Simulation summary

r2SCAN+SOC gives a Va<sub>Sc</sub><sup>0</sup> center (14-fold site) in scandium gold germanide (Sc<sub>4</sub>Au<sub>3</sub>Ge) in No. 166 (periodic cell with 32 atoms) (remark: doubtful: the average over energy may be far from the value at the Fermi level itself, and can even change the other way) an electronic density of states near the Fermi level (within about 0.4 eV) of 0.600 states/eV per atom. LDA gives a (110)-oriented film of calcium gallium silicide (Ca<sub>3</sub>Ga<sub>4</sub>Si<sub>2</sub>) (~8 Å thick, indexed on the ordered crystal's axes, outermost Ca replaced by Li) a workfunction of 4.12 eV. HSE06 predicts that a (101)-oriented surface of gold copper germanide (Au<sub>5</sub>Cu<sub>4</sub>Ge) in No. 123 (9.2 Å slab) has a calculated electronic band gap of 0.00 eV. PBEsol gives an In<sub>P</sub><sup>0</sup> center (next to 1 Ga and 3 In) in In<sub>2</sub>Ga<sub>2</sub>P<sub>3</sub>Sb in No. 1 (32-atom simulation cell, with respect to the elemental phases) (remark: doubtful: it includes the strain energy of another functional's geometry) a formation energy E<sub>f</sub> of 2.11 eV. r2SCAN predicts that BaLaVO4 in Cmcm has a heat of formation of -3.14 eV atom⁻¹. HSE06 predicts that Mo<sub>3</sub>Al<sub>8</sub> intermetallic in No. 12 (remark: doubtful) has a calculated lowest direct bandgap of 0.555 eV. HSE06 predicts that a Li<sub>Zn</sub> center in calcium zinc silicide (CaZnSi) in No. 194 (substitution level 1/8) has a ΔE<sub>sub</sub> of 0.49 eV. r2SCAN predicts that a Ti<sub>Zr</sub> center in hafnium zirconium oxide (Hf<sub>3</sub>ZrO) in No. 166 (substitution level 1/7) has a ΔE<sub>sub</sub> of 0.14 eV.